Computed values

amorphous Si3N4 substrate covered with NH2 at 4.3 per nm² and NH at 4.3 per nm², etch step (*N)3Si(OH) + H2O(g) → (*N)2Si(OH)2 + *NH (H2O breaking the Si-N back bond, with a neighbouring group of the surface as the proton's relay), at the Si that starts bonded to O at 1.65, N at 1.73, N at 1.78 and N at 1.79 Å, whose 1.73 Å bond breaks, 1.16 nm² cell; transition-state theory on RPBE//r2SCAN+rVV10 (remark: r2SCAN+rVV10 missed its lab check on barriers; a lower path may exist; its edge-sharing tetrahedra may be unusually reactive; one patch of a glass that a learned potential made; one site of one small amorphous model; the surface is metastable, as it has a lower form); decadic logarithm of the barrier-crossing frequency per vacant site in s⁻¹ from the gas at 1 Torr and 250 °C: -16.7; decadic logarithm of the barrier-crossing frequency per vacant site in s⁻¹ from the gas at 1 Torr and 600 °C: -9.8; common logarithm of the rate coefficient in s⁻¹ for crossing the barrier from the adsorbed state at 25 °C: -22.4; common logarithm of the rate coefficient in s⁻¹ for crossing the barrier from the adsorbed state at 250 °C: -7.7
α-cristobalite SiO2(101) with 4.9 single silanols per nm², reaction O-ZnMe* + H → O-Zn* + CH4 (ligand's removal by a hydrogen atom; following O-H* + ZnMe2 → O-ZnMe* + CH4; the grafted Zn is bonded to one O of the surface), 1.63 nm² cell; transition-state theory on RPBE//r2SCAN+rVV10 (remark: not checked against measurements); log10 of the number of barrier crossings per second per free site from the gas at 1 Torr, 100 °C: -1.8; log10 of the number of barrier crossings per second per free site from the gas at 1 Torr, 200 °C: -0.4; log10 of the number of barrier crossings per second per free site from the gas at 1 Torr, 300 °C: 0.6; log10 of the number of barrier crossings per second per free site from the gas at 1 Torr, 400 °C: 1.2
(110)-oriented silicon in which every top surface atom carries one H atom, etch step (*Si)(*SiH)2Si(OCH3) + H2O(g) → (*Si)(*SiH)Si(OCH3)(OH) + *SiH2 (H2O breaking the Si-Si chain bond), 1.25 nm² cell; transition-state theory on RPBE//r2SCAN+rVV10 (remark: r2SCAN+rVV10 missed its lab check on barriers); decadic logarithm of the barrier-crossing frequency per vacant site in s⁻¹ from the gas at 1 Torr and 25 °C: -35.8; decadic logarithm of the barrier-crossing frequency per vacant site in s⁻¹ from the gas at 1 Torr and 250 °C: -19.5; decadic logarithm of the barrier-crossing frequency per vacant site in s⁻¹ from the gas at 1 Torr and 600 °C: -10.7
Ge(100)-(2×1) bearing one H and one SH per dimer, with the SH groups lined up along one side of the row, etch step (*Ge)2(*GeH)Ge(SH) + HF(g) → (*Ge)2GeF(SH) + *GeH2 (HF breaking the Ge-Ge dimer bond), at a site where one Ge atom starts bonded to S at 2.26, Ge at 2.45, Ge at 2.46, Ge at 2.50 Å, 1.28 nm² cell; transition-state theory on RPBE//r2SCAN+rVV10 (remark: r2SCAN+rVV10 missed its lab check on barriers); common logarithm of the reaction frequency per free site in s⁻¹ at 25 °C, gas supplied at 1 Torr: -20.7; common logarithm of the reaction frequency per free site in s⁻¹ at 250 °C, gas supplied at 1 Torr: -10.5; common logarithm of the reaction frequency per free site in s⁻¹ at 600 °C, gas supplied at 1 Torr: -4.9; log10 of the unimolecular rate constant in s⁻¹ at 25 °C, adsorbed state to transition state: -13.6
α-Al2O3(0001) bearing 15.3 bridging OH per nm² (hydroxylated), reaction O-TiCl3* + H2O → O-TiCl2(OH)* + HCl (co-reactant's ligand exchange; following O-H* + TiCl4 → O-TiCl3* + HCl; the grafted Ti is bonded to one O and two OH of the surface), 1.37 nm² cell; transition-state theory on HSE06-D3(BJ)//r2SCAN+rVV10 (remark: r2SCAN+rVV10 missed its lab check on barriers; the products lie above the transition state); log10 of the number of barrier crossings per second per free site from the gas at 1 Torr and 100 °C: -1.0; log10 of the number of barrier crossings per second per free site from the gas at 1 Torr and 200 °C: -0.4; log10 of the number of barrier crossings per second per free site from the gas at 1 Torr and 300 °C: 0.0; log10 of the number of barrier crossings per second per free site from the gas at 1 Torr and 400 °C: 0.2; common logarithm of the rate coefficient in s⁻¹ for reaction from the adsorbed state at T = 100 °C: 0.0; common logarithm of the rate coefficient in s⁻¹ for reaction from the adsorbed state at T = 200 °C: 2.5
Si0.5Ge0.5(100)-(2×1):H surface (one H per dimer atom), reaction Si-H* + Si2Cl6 → Si-Si(SiCl3)Cl2* + HCl (ligand exchange on a hydrogen-ended surface; SiCl3 = trichlorosilyl), 1.22 nm² cell; transition-state theory on r2SCAN+rVV10 (remark: not checked against measurements; one random arrangement of the alloy); log10 of the number of barrier crossings per second per free site from the gas at 1 Torr, 100 °C: -17.8; log10 of the number of barrier crossings per second per free site from the gas at 1 Torr, 200 °C: -13.9; log10 of the number of barrier crossings per second per free site from the gas at 1 Torr, 300 °C: -11.3; log10 of the number of barrier crossings per second per free site from the gas at 1 Torr, 400 °C: -9.4; log10 of the rate coefficient in s⁻¹ for crossing the barrier out of the adsorbed state at 100 °C: -11.0; log10 of the rate coefficient in s⁻¹ for crossing the barrier out of the adsorbed state at 200 °C: -5.9
bare (10-10)-oriented GaN substrate, etch step NF3(g) → 3 F (each on 1 Ga) + N (on 1 N), which frees N2, with the surface's Ga-N formed, and Ga-N and Ga-N parted (NF3 breaking its N-F bond), 0.99 nm² cell; transition-state theory on HSE06-D3(BJ)//r2SCAN+rVV10 (remark: not checked against measurements); decadic logarithm of the barrier-crossing frequency per vacant site in s⁻¹ from the gas at 1 Torr and 25 °C: 0.2; decadic logarithm of the barrier-crossing frequency per vacant site in s⁻¹ from the gas at 1 Torr and 250 °C: 1.1; decadic logarithm of the barrier-crossing frequency per vacant site in s⁻¹ from the gas at 1 Torr and 600 °C: 1.9; common logarithm of the rate coefficient in s⁻¹ for crossing the barrier from the adsorbed state at 25 °C: 6.7; common logarithm of the rate coefficient in s⁻¹ for crossing the barrier from the adsorbed state at 250 °C: 9.4; common logarithm of the rate coefficient in s⁻¹ for crossing the barrier from the adsorbed state at 600 °C: 11.0